{"formula": "PtCoO2", "sg": "R-3m", "case": "Cl substituting for O, 1 in 14", "xc": "LDA", "density of states within about 0.4 eV of the Fermi level [states/eV per atom]": 0.430}
{"formula": "InGa5P6", "sg": "P-4m2", "case": "neutral In-on-P antisite (site 1 of 3), 24-atom cell, from the pure elements", "xc": "PBEsol", "formation energy [eV]": 2.9}
{"formula": "In2AsSb", "sg": "No. 26", "case": "(110)-oriented surface, 11.6 Å film", "xc": "HSEsol", "remark": "doubtful: it includes the strain energy of another functional's geometry", "surface energy [J/m2]": 0.4}
{"formula": "Ga2SeS", "case": "neutral S(Ga) (next to 1 Ga, 2 S and 1 Se) in a sheet, 32-atom cell", "xc": "r2SCAN", "height between the outermost atoms [Å]": 5.106, "mean outward shift of the defect site's first shell of neighbours [Å]": 0.173, "largest shift of a host atom [Å]": 0.574}
{"formula": "Ruddlesden-Popper Fe2Sr3O6", "case": "(101)-oriented surface, 11.2 Å film", "xc": "r2SCAN+rVV10", "remark": "not the ground state", "surface energy [J/m2]": 1.0}
{"formula": "CoFe2Mn3", "sg": "No. 35", "case": "(010)-oriented surface, 7.9 Å film", "xc": "r2SCAN", "density of states within about 0.2 eV of the Fermi level [states/eV per atom]": 0.623, "spin polarisation near the Fermi level [%]": -50.03, "largest spin moment on one atom [μB]": 4.091}
{"formula": "GaMnGe", "sg": "No. 129", "xc": "PET-OMat-S (machine-learned potential)", "volume [Å³/atom]": 15}
{"formula": "Zn5Pt6Zr", "sg": "No. 65", "case": "(010)-oriented surface, 18.0 Å film", "xc": "r2SCAN+SOC", "work function [eV]": 4.7}
{"formula": "Ca4Ga2Al", "sg": "R-3m", "xc": "MACE-MPA-0 (machine-learned potential)", "formation energy [eV/atom]": -0.3}
{"formula": "In2Sb4Te9", "sg": "Cm", "case": "sheet, 2 layers", "xc": "HSE06+D3", "calculated smallest direct gap [eV]": 0.733, "hole mass (harmonic mean over directions) [m_e]": 0.396}
{"formula": "NbLaO4", "sg": "No. 13", "case": "(010)-oriented surface, 17.0 Å film", "xc": "HSE06", "electron affinity [eV]": 2.8}
{"formula": "Al2RhTa", "sg": "No. 123", "case": "Ti(Ta), 1 in 8", "xc": "HSE12", "density of states within about 0.4 eV of the Fermi level [states/eV per atom]": 0.215}
{"formula": "InAg2Mg2", "sg": "No. 127", "case": "Ga(In), 1 in 6", "xc": "LDA", "remark": "doubtful", "density of states within about 0.4 eV of the Fermi level [states/eV per atom]": 0.269}
{"formula": "Ga2BAs3", "sg": "No. 119", "case": "neutral Ga(As) (next to 4 Ga), 54-atom cell, from the pure elements", "xc": "SCAN", "remark": "doubtful: it includes the strain energy of another functional's geometry", "formation energy [eV]": 1.7}
{"formula": "Al2Ni3", "sg": "No. 43", "xc": "LDA", "remark": "doubtful: it includes the strain energy of another functional's geometry", "formation energy [eV/atom]": -0.6}
{"formula": "BiSc4Te2Se", "sg": "No. 10", "case": "Cl(Se), 1 in 4", "xc": "PBEsol", "substitution energy [eV]": 1.2}